First-principles data

The (10-11) surface of AgAsO3 (R-3) (12.4 Å film) was studied in r²SCAN (remark: doubtful: it includes the strain energy of another functional's geometry), where its surface energy σ equals 0.61 J m-2.
Within r²SCAN+D3(BJ), orthorhombic CuGeO3 (Pmma) (remark: not the ground state) is found to have a max. atomic spin moment ms of 0.682 μB.
Within PET-OMAD-S (machine-learned potential), Y2SSeH2 (P-3m1) is found to have an elastic tensor component C44 of 75.65 GPa, a Poisson's ratio (Hill) of 0.145, a polycrystalline P-wave velocity of 6.095 km s⁻¹, a transverse acoustic velocity vT in polycrystalline form of 3.928 km s⁻¹ and an elastic Debye temperature θD of 516.7 K.
Bi2FeF8 (No. 12) was studied in GGA-PBEsol, where its volume equals 14.4 Å^3/atom.
Within GGA-PBEsol, Al2Co9V (No. 123) (remark: doubtful: the cells may be in different spin or electronic states, so their differences needn't come from the stated change) is found to have a degree of spin polarisation around EF of -38.57 %.
Within DFT-LDA, a neutral Rb interstitial in hcp Rb (P63/mmc) (36-atom cell, from the pure elements) (remark: doubtful: it includes the strain energy of another functional's geometry) is found to have a defect formation enthalpy ΔHf of 0.00 eV.
ZrHfN2O (No. 107) was studied in r²SCAN+SOC (remark: doubtful), where its me* equals 0.36 m₀.
A neutral Nb-on-Ir antisite in Ta2NbIr (P42/mmc) (32-atom cell, from the pure elements) was studied in r²SCAN, where its defect formation enthalpy ΔHf equals 2.23 eV.
Within rVV10, W-site Cr (site 1 of 2) in SnVW2S8 (No. 8) (1/4 substitution) (remark: doubtful) is found to have a cell parameter a of 24.78 angstrom, a cell parameter along the b axis of 3.301 angstrom, a c-axis lattice parameter of 5.985 angstrom, an average distance from the dopant site to its 6 nearest neighbors of 2.418 angstrom and a relative variation of the volume per atom of -0.384 %.
N-site C in TiHfN (No. 156) (1/9 substitution) was studied in HSE, where its substitutional energy equals 1.75 eV.
A neutral Te vacancy (site 2 of 5) in La2Te5 (No. 63) (supercell size: 28 atoms, chemical potential limit: La-rich) was studied in HSE06+D3(BJ) (remark: doubtful: it includes the strain energy of another functional's geometry), where its defect formation enthalpy ΔHf equals 1.77 eV.
Within HSE, Sc4Y4As4Bi3Sb (R3m) is found to have a volume of 25.4 Å^3/atom.